## cubic Nb6PtAg intermetallic (Pm-3, No. 200), gold at the silver position (Au_Ag), sublattice concentration 1/4
DFT-LDA results
remark: doubtful: it includes the strain energy of another functional's geometry
ΔE_sub: -1.10 eV